ordered InSb<sub>0.75</sub>P<sub>0.25</sub> (P-43m, No. 215) by PBEsol+D3(BJ) (remark: doubtful: it includes the strain energy of another functional's geometry) => E<sub>mix</sub> (ref. InP and InSb, both F-43m) 33.82 meV/atom